- Mo(NH)(PF3)4/β-Mo2N(001) (mixed Mo/N termination): rev-vdW-DF2 (remark: some starts fell apart, so it may be short-lived) shortest bond from adsorbate Mo to surface Mo 2.90 Å, shortest bond from adsorbate F to surface Mo 2.25 Å, shortest bond from adsorbate N to surface Mo 2.11 Å, longest Mo-P bond length within the adsorbate 2.33 Å, longest F-P bond length within the adsorbate 1.73 Å, Mo-N bond length within the adsorbate 2.29 Å